Q: What does rev-vdW-DF2 give for subsurface interstitial B under the Rh(110) surface (1.6 B atoms/nm², most stable site up to 2.15 Å deep) (remark: a host atom moved far off its site)?
A: The height of B above the clean surface's top atoms is -0.50 Å, the distance from B to the nearest Rh is 1.96 Å and the Bader charge of B is 0.36 e.

Task: estimate the rev-vdW-DF2 result for an interstitial B atom in the subsurface layers of the Al/Co-terminated CoAl(110) slab (B in its lowest-energy position at 2.15–4.3 Å depth, 1.5 atoms nm⁻²) (remark: a whole plane shifted sideways, so it may depend on the slab's size).
Answer: height of B above the clean surface's top atoms -3.04 Å, distance from B to the nearest Co 1.92 Å, distance from B to the nearest Al 1.97 Å and Bader charge of B -1.08 e